With rev-vdW-DF2, we obtain for Co(0001) with adsorbed Co(CO) a shortest Co(adsorbate)–Co(surface) bond length of 2.25 angstrom, a d_min(C–Co), adsorbate C to surface Co of 1.88 angstrom, a Co-O bond length of the adsorbed species of 2.08 angstrom and a C-O bond length of the adsorbed species of 1.25 angstrom.